Computed values

Task: estimate the r2SCAN result for rhombohedral Y2Cu2Zn15 (space group R-3m).
Answer: spectral position of the reflectivity minimum 560 nm and reflectance at the local minimum of the reflection spectrum 51 %

Q: What does r2SCAN+U give for double perovskite Mn2FeSbO6?
A: The Sb 5p orbital occupancy per atom is 1.1, the occupied Sb 5p band centre relative to the VBM is -5.66 eV, the O 2p orbital occupancy per atom is 5.2 and the occupied O 2p band centre relative to the VBM is -3.43 eV.

Q: What does r2SCAN give for monoclinic Li2CeSe3 (space group C2/m)?
A: The Ce 5d orbital occupancy per atom is 2.2, the Ce 4f orbital occupancy per atom is 1.0, the occupied Ce 4f band centre relative to the VBM is -0.56 eV, the Se 4p orbital occupancy per atom is 4.7 and the occupied Se 4p band centre relative to the VBM is -1.35 eV.

Q: What does r2SCAN+rVV10 shifted to the HSE06 gap give for monoclinic Rb3GeSe3 (space group C2/m)?
A: The RI (long-wavelength limit) is 2.08, the optical dielectric constant is 4.33, the index of refraction at 589 nm is 2.22, the birefringence in the long-wavelength limit is 0.039, the birefringence value (Δn) at λ = 589 nm is 0.022 and the Abbe no. is 8.2.

Task: estimate the r2SCAN result for monoclinic NiPd2Sn4 (space group C2/m).
Answer: CIE L* 83, CIELAB a* -1, colour coordinate b* 1 and C* (CIELAB color) 1

Q: What does r2SCAN+rVV10 give for C15H18ClNO2 (space group P21)?
A: The distance to the convex hull is 174 meV/atom, the cohesive energy Ec is 4.78 eV atom⁻¹ and the crystal density is 1.46 g/cm3.

Q: What does r2SCAN give for tetragonal Sc4HfPt5 (space group P4/mmm)?
A: The spectral position of the reflectivity minimum is 450 nm and the reflectance at the local minimum of the reflection spectrum is 13 %.

Q: What does r2SCAN give for Sr2BiAuO6 (space group C2/m)?
A: The distance to the convex hull is 38 meV/atom, the cohesive energy Ec is 4.37 eV atom⁻¹, the crystal density is 7.43 g/cm3 and the formation energy with SOC is -1.705 eV atom⁻¹.

Q: What does r2SCAN give for monoclinic Na2Ti9O19 (space group C2/m)?
A: The volume per atom is 11.6 Å³ per atom.

Q: What does r2SCAN give for Fe3NiP8 (space group P2/m)?
A: The stiffness coefficient c46 is -0.5 GPa.

Task: estimate the r2SCAN+rVV10 result for trigonal BaLaNi2Sb2 (space group P-3m1).
Answer: (ρλ)_max (worst transport axis) 790 ×10⁻¹⁶ Ω m²

Q: What does r2SCAN+rVV10 give for Ca2P2Se6 (space group R-3)?
A: The effective hole mass parallel to the ab plane is 2.5 m₀ and the c-axis hole mass mh,c is 5.5 m₀.

Q: What does r2SCAN give for tetragonal WMnIr2 (space group P4/mmm)?
A: The formation enthalpy is -0.27 eV atom⁻¹.

Q: What does r2SCAN shifted to the HSE06 gap give for orthorhombic CuMo3O10·H2O (space group Pnma)?
A: The a-axis refractive index at 589 nm is 2.18, the n (E ∥ b, λ = 589 nm) is 2.10 and the refractive index nc at 589 nm is 2.13.

Q: What does r2SCAN with spin–orbit coupling give for Gd2(C3H2O6)3·6H2O (space group R32)?
A: The magnetic polarization J (spin only) is 0.30 T.

Q: What does r2SCAN shifted to the HSE06 gap give for orthorhombic NaScSiO4 (space group Pnma)?
A: The direct optical absorption onset E_onset at 1 μm⁻¹ is 6.56 eV, the computed optical absorption onset relative to Eg is 0.20 eV, the direct optical absorption onset E_onset at 10 μm⁻¹ is 7.11 eV, the direct-transition absorption coefficient α(589 nm) is 0.00 per μm and the ideal solar cell efficiency η (thickness L = 0.5 μm, direct absorption) is 0.0 %.